Simulation summary

formula	space group	theory	remark	result	lab value
YCr2Si2	I4/mmm	DFT (r2SCAN)	-	maximum magnetic moment on an individual atom 2.89 μ_B; μ0M 0.00 T; abs(P(EF)) 0.0 %; energy gain of the FM state over the most stable alternative spin configuration -331 meV per magnetic atom	-
CuTi2O5	Cc	r2SCAN+U	-	maximum magnetic moment on an individual atom 0.62 μ_B; μ0M 0.00 T; energy gain of the FM state over the most stable alternative spin configuration -14 meV per magnetic atom	-
RbGdMnF6	P-3	DFT (PBE)	-	maximum magnetic moment on an individual atom 6.85 μ_B; μ0M 0.00 T; energy gain of the FM state over the most stable alternative spin configuration -6 meV per magnetic atom	-
Co2CrTaO6	R3	r2SCAN+U	-	maximum magnetic moment on an individual atom 2.58 μ_B; μ0M 0.33 T; energy gain of the FM state over the most stable alternative spin configuration -46 meV per magnetic atom	-
Mn3CrTe4	P63/mmc	r2SCAN+rVV10	-	maximum magnetic moment on an individual atom 4.37 μ_B; μ0M 0.25 T; abs(P(EF)) 100 %; energy gain of the FM state over the most stable alternative spin configuration -100 meV per magnetic atom	-
Cs2MnI6	Fm-3m	r2SCAN+U	-	maximum magnetic moment on an individual atom 4.16 μ_B; μ0M 0.09 T; abs(P(EF)) 59 %; energy gain of the FM state over the most stable alternative spin configuration 33.2 meV per magnetic atom	-
RbIrCl6	R-3m	r2SCAN+rVV10	-	maximum magnetic moment on an individual atom 0.83 μ_B; μ0M 0.00 T; energy gain of the FM state over the most stable alternative spin configuration -34 meV per magnetic atom	-
EuPdO2	P4/mmm	DFT (r2SCAN)	-	maximum magnetic moment on an individual atom 6.50 μ_B; μ0M 1.39 T; abs(P(EF)) 85 %; energy gain of the FM state over the most stable alternative spin configuration 8 meV per magnetic atom	-
MnFeNi2	P4/mmm	DFT (r2SCAN)	-	maximum magnetic moment on an individual atom 3.61 μ_B; μ0M 2.04 T; abs(P(EF)) 51 %; energy gain of the FM state over the most stable alternative spin configuration 71 meV per magnetic atom	-
MgNiCo3O8	R3m	r2SCAN+U	the magnetic order is undecided	maximum magnetic moment on an individual atom 1.03 μ_B; μ0M 0.00 T; energy gain of the FM state over the most stable alternative spin configuration 0.0 meV per magnetic atom	-
Ba2CoNpO6	Fm-3m	DFT (r2SCAN)	-	maximum magnetic moment on an individual atom 2.48 μ_B; μ0M 0.32 T; energy gain of the FM state over the most stable alternative spin configuration 30 meV per magnetic atom	-
Ca7UGe8	Cmm2	DFT (r2SCAN)	-	maximum magnetic moment on an individual atom 2.75 μ_B; μ0M 0.00 T; abs(P(EF)) 0.0 %; energy gain of the FM state over the most stable alternative spin configuration -15 meV per magnetic atom	-
Cs3VCl2F4	P4/mmm	r2SCAN+U	-	maximum magnetic moment on an individual atom 1.50 μ_B; μ0M 0.00 T; energy gain of the FM state over the most stable alternative spin configuration -16 meV per magnetic atom	-
Mn2Ni2GaGe	P-6m2	DFT (r2SCAN)	the magnetic order is undecided	maximum magnetic moment on an individual atom 3.77 μ_B; μ0M 1.19 T; abs(P(EF)) 21 %; energy gain of the FM state over the most stable alternative spin configuration 4 meV per magnetic atom	-
BeCr2O4	Pnma	r2SCAN+U	-	maximum magnetic moment on an individual atom 2.46 μ_B; μ0M 0.00 T; energy gain of the FM state over the most stable alternative spin configuration -13 meV per magnetic atom	ordered moment = 2.8 μB (olivine, for Cr, Cr II site, neutron diffraction)
dhcp FeH	P63/mmc	DFT (r2SCAN)	-	maximum magnetic moment on an individual atom 2.53 μ_B; μ0M 2.20 T; abs(P(EF)) 66 %; energy gain of the FM state over the most stable alternative spin configuration 37 meV per magnetic atom	FeH (ε' (double hcp), P63/mmc): saturation moment per atom = 1.1 μB (0 K, approximate, x about 1)